- C5H5NO3S (space group P2_1/c), at 6 GPa: rVV10 calculated smallest direct gap 2.690 eV
- silver iodide AgI3 (space group R-3m): r²SCAN calculated smallest direct gap 0.306 eV
- alpha-Bi2SeO5 (space group Aem2), +5.4% shear strain between [001] and [100]: vdW-DF-cx calculated smallest direct gap 3.003 eV
- Pb4SnSe3Te2 (space group I4mm), +1% equibiaxial strain in (001): sX-LDA calculated smallest direct gap 0.538 eV
- WMo3Se8 (space group P-6m2), -2% biaxial strain in the (0001) plane: M06-SX calculated smallest direct gap 2.299 eV
- Ge2Bi2S2Te3 (space group R3m), +1.6% equibiaxial strain in (0001): r²SCAN+rVV10 calculated smallest direct gap 0.721 eV
- Ga3PAsSb (space group P3m1), -1% axial strain in the [0001] direction: HSE06 calculated smallest direct gap 0.349 eV
- Ag2CdSiS3Te (space group Cm), +0.8% equibiaxial strain in (001): r²SCAN calculated smallest direct gap 1.112 eV
- GeSb6S10 (space group R-3m), at 1.5 GPa: B1WC calculated smallest direct gap 0.729 eV
- ScAlO3 perovskite: HSE06 calculated smallest direct gap 6.731 eV, median energy of optical transitions 10.64 eV
- calcium lead telluride CaPb2Te3 (space group P-3m1): HSE06 calculated smallest direct gap 1.643 eV, isotropic shear modulus μ (Hill approximation) 24.69 GPa, aggregate Young's modulus Y (VRH) 61.75 GPa, elastic constant C11 71.91 GPa, elastic constant C12 20.36 GPa, elastic constant C13 31.05 GPa
- ordered Mo0.5W0.5N2 (space group P-6m2): HSE06 calculated smallest direct gap 1.294 eV, orientationally averaged effective hole mass (harmonic average) 0.368 m_0